Al4Si3O12 (Pnma) by HSE06 -> computed direct gap E_g^dir 6.42 eV